Simulation summary

Q: What does DFT-PBEsol give for a (100)-oriented surface of orthorhombic LaNi2GeN [Cmcm] (slab thickness = 7.3 Å)?
A: The γ_surf is 1.66 J/m2.

Q: What does DFT-PBEsol give for a (10-10)-oriented surface of hexagonal MoNiAs [P-62m] (slab thickness = 15.5 Å)?
A: The γ_surf is 2.05 J/m2.

Task: estimate the DFT-PBEsol result for a (110)-oriented surface of B2 GdAl (slab thickness = 7.6 Å).
Answer: γ_surf 1.22 J/m2

Q: What does PET-MAD-S 1.6 (machine-learned potential) give for the (100) surface of LiO3 [Imm2] (5.4 Å film)?
A: The γ_surf is 0.28 J/m2.

Task: estimate the DFT-HSE06 result for a (100)-oriented surface of monoclinic MgNi6In5 [C2/m] (slab thickness = 6.5 Å) (remark: doubtful: it includes the strain energy of another functional's geometry).
Answer: γ_surf 1.12 J/m2

Q: What does optB86b-vdW give for the (010) surface of Pb3S2Se [C2/c] (12.7 Å film) (remark: doubtful: it includes the strain energy of another functional's geometry)?
A: The γ_surf is 0.54 J/m2.

Q: What does DFT-PBEsol give for a (100)-oriented surface of tetragonal Zr6PtPd [I4/mmm] (slab thickness = 7.0 Å)?
A: The γ_surf is 1.84 J/m2.

Q: What does PET-MAD-S 1.6+D3(BJ) (machine-learned potential) give for a (010)-oriented surface of orthorhombic CsHg2InSe4 [I222] (slab thickness = 12.6 Å)?
A: The γ_surf is 0.23 J/m2.

Q: What does SevenNet-0 (machine-learned potential) give for the (110) surface of La2YCu3O6 [C2/m] (3.6 Å film)?
A: The γ_surf is 0.63 J/m2.

Task: estimate the r2SCAN+D4 result for a (0001)-oriented surface of hexagonal Cu3Si (tricopper silicide) [P6_3/mmc] (slab thickness = 10.2 Å).
Answer: γ_surf 1.53 J/m2

Q: What does PET-MAD-S 1.6 (machine-learned potential) give for the (100) surface of Nb2RuSi2 [P4/mbm] (9.1 Å film)?
A: The γ_surf is 2.71 J/m2.

Task: estimate the DFT-PBEsol result for a (10-10)-oriented surface of hexagonal Mg3Y3Cu2Ga [P-62m] (slab thickness = 19.3 Å).
Answer: γ_surf 1.28 J/m2